Simulation summary

Within r2SCAN, Ru2FeSi (Fm-3m) is found to have a mean Bader charge (Ru) of -0.61 e, a mean Bader charge (Fe) of 0.70 e and a mean Bader charge (Si) of 0.52 e. orthorhombic Bi2MoO6 (Cmce, no. 64) was studied in r2SCAN, where its mean Bader charge (Bi) equals 2.01 e, its mean Bader charge (Mo) equals 2.90 e and its mean Bader charge (O) equals -1.15 e. Within r2SCAN, monoclinic Sc4Bi2PSe (P2/m, no. 10) is found to have a mean Bader charge (Sc) of 1.59 e, a mean Bader charge (Bi) of -1.47 e, a mean Bader charge (P) of -1.94 e and a mean Bader charge (Se) of -1.50 e. orthorhombic RbTl2Sn2I7 (Imm2, no. 44) was studied in r2SCAN+rVV10, where its mean Bader charge (Rb) equals 0.87 e, its mean Bader charge (Tl) equals 0.60 e, its mean Bader charge (Sn) equals 0.93 e and its mean Bader charge (I) equals -0.56 e. Within r2SCAN+rVV10, monoclinic C15H8F5NO3 (P21, no. 4) is found to have a mean Bader charge (C) of 0.43 e, a mean Bader charge (H) of 0.09 e, a mean Bader charge (O) of -1.06 e, a mean Bader charge (N) of -0.64 e and a mean Bader charge (F) of -0.67 e. Within r2SCAN+rVV10, triclinic C13H9IN2O6 (P-1, no. 2) is found to have a mean Bader charge (C) of 0.35 e, a mean Bader charge (H) of 0.25 e, a mean Bader charge (O) of -1.00 e, a mean Bader charge (N) of -0.50 e and a mean Bader charge (I) of 0.25 e. Within r2SCAN, tetragonal BaGd2PdO5 (P4/mbm, no. 127) is found to have a mean Bader charge (Ba) of 1.54 e, a mean Bader charge (Gd) of 2.11 e, a mean Bader charge (Pd) of 0.74 e and a mean Bader charge (O) of -1.30 e. orthorhombic ordered SrBr0.5Cl1.5 (Amm2, no. 38) was studied in r2SCAN+rVV10, where its mean Bader charge (Sr) equals 1.63 e, its mean Bader charge (Br) equals -0.80 e and its mean Bader charge (Cl) equals -0.82 e. Within r2SCAN, orthorhombic ordered LaIn0.5Al0.5 (Imm2, no. 44) is found to have a mean Bader charge (La) of 1.04 e, a mean Bader charge (In) of -1.34 e and a mean Bader charge (Al) of -0.74 e. Within r2SCAN, trigonal V5S6 (P-31c, no. 163) is found to have a mean Bader charge (V) of 1.41 e and a mean Bader charge (S) of -1.17 e. Within r2SCAN, orthorhombic MnInTiS3 (Cmcm, no. 63) is found to have a mean Bader charge (Mn) of 1.04 e, a mean Bader charge (In) of 0.70 e, a mean Bader charge (Ti) of 1.72 e and a mean Bader charge (S) of -1.16 e. Within r2SCAN+rVV10, KNI (P21/c) is found to have a mean Bader charge (K) of 0.84 e, a mean Bader charge (N) of -0.02 e and a mean Bader charge (I) of -0.82 e. Within r2SCAN, rhombohedral Ca3Cu2In7 (R-3m, no. 166) is found to have a mean Bader charge (Ca) of 1.35 e, a mean Bader charge (Cu) of -0.42 e and a mean Bader charge (In) of -0.46 e. Within r2SCAN+rVV10, rhombohedral Tl2SrHgBr6 (R3, no. 146) is found to have a mean Bader charge (Tl) of 0.71 e, a mean Bader charge (Sr) of 1.58 e, a mean Bader charge (Hg) of 0.82 e and a mean Bader charge (Br) of -0.64 e. Na2Cr2TaSe6 (C2/m) was studied in r2SCAN, where its mean Bader charge (Na) equals 0.86 e, its mean Bader charge (Cr) equals 1.26 e, its mean Bader charge (Ta) equals 1.87 e and its mean Bader charge (Se) equals -1.02 e. rhombohedral Ag7ScF12 (R-3, no. 148) was studied in r2SCAN, where its mean Bader charge (Ag) equals 0.93 e, its mean Bader charge (Sc) equals 2.24 e and its mean Bader charge (F) equals -0.73 e.